First-principles data

1. WMo₂CrN₄ (P-6m2): PBEsol calculated band gap 0.00 eV
2. Mg₆TiO₈ (Fm-3m), Ga_Mg center, 1 in 24: HSE06 substitution energy 4.05 eV
3. TbAg₂Si₂(100) surface (I4/mmm), 4.1 Å film: PBEsol+SOC work function 4.11 eV
4. MoWPt2 (C2/m): PBEsol density of states within about 0.4 eV of the Fermi level 0.649 states/eV per atom, energy of mixing from MoPt and WPt in the Pmma structure -3.656 meV/atom
5. CoCr₂Te₄(001) surface (C2/m), 11.6 Å film: LDA (remark: doubtful: it includes the strain energy of another functional's geometry) surface energy 1.10 J/m²
6. AgZn₂Ga(11-20) surface (R3m), 8.7 Å film: optB86b-vdW work function 4.27 eV
7. V₂O₅ (vanadium pentoxide) (Fdd2): r2SCAN lattice constant a 10.15 Å, lattice constant b 19.98 Å, lattice constant c 5.524 Å
8. TiNb₂C(10-10) surface (P6₃/mmc), 5.3 Å film: r2SCAN+SOC density of states within about 0.2 eV of the Fermi level 0.799 states/eV per atom
9. PtSSe (P-3m1), V_Pt⁰ center, 24-atom cell: r2SCAN+rVV10 density of states within about 0.4 eV of the Fermi level 0.230 states/eV per atom
10. Pt₇Cu (Fm-3m), Ga_Cu center, 1 in 4: BEEF-vdW (remark: doubtful) substitution energy -1.20 eV
11. Hf₄MoPd(110) surface (P4/mmm), 7.0 Å film: PBEsol surface energy 1.98 J/m²
12. Ga₇Te₁₀ (R32), Pb_Te center (site 1 of 5), 1 in 20: AM05 (remark: doubtful: it includes the strain energy of another functional's geometry) substitution energy 1.70 eV
13. ZnVO3 (Cmcm), (010) surface, 20.3 Å film: r2SCAN+rVV10 calculated band gap 1.31 eV
14. Ni₆Cu₃Sn₂Sb (P-3m1): PBEsol volume 12.8 Å³ per atom
15. Ti₂RhPtCu₂Al₂ (P-4m2), V_Cu⁰ center (site 1 of 2), 32-atom cell, from the pure elements: PET-OMAD-S (machine-learned potential) formation energy 0.37 eV
16. Ti₅Au₂Al (I4/mmm), V_Au⁰ center, 32-atom cell, from the pure elements: r2SCAN+SOC (remark: doubtful: it includes the strain energy of another functional's geometry) formation energy 2.17 eV
17. LiSnBr₃(11-20) surface (R3c), 3.6 Å film: PBEsol ionization energy 6.49 eV
18. MgSnIn4S8 (R3m), neutral S vacancy (next to 4 In), 28-atom cell: r2SCAN (remark: doubtful: the average over energy may be far from the value at the Fermi level itself, and can even change the other way) density of states within about 0.4 eV of the Fermi level 0.158 states/eV per atom
19. Zr₃GeO₈ (I-42m), P_Ge center, 1 in 4: PBEsol calculated widest gap near the Fermi level 3.942 eV, calculated gap between filled and empty levels 0.000 eV
20. Cs4CrSeS3 (Cm): PBEsol largest spin moment on one atom 1.880 μB, energy of mixing from Cs4CrSe4 and Cs4CrS4 in the I-42m structure 0.244 meV/atom
21. Y₂Al (Pnma): PET-OMat-S (machine-learned potential) volume 26.6 Å³ per atom
22. La₃InGe (Fmmm), Zn_In center, 1 in 6: LDA density of states within about 0.4 eV of the Fermi level 0.899 states/eV per atom
23. ordered CaLaAg₄Si₃.₅Ge₀.₅ (I4/mmm), close pair: HSE06 density of states within about 0.4 eV of the Fermi level 0.229 states/eV per atom
24. Pd₃AuCu(001) surface (C2/c), 4.5 Å film: PBEsol surface energy 1.52 J/m²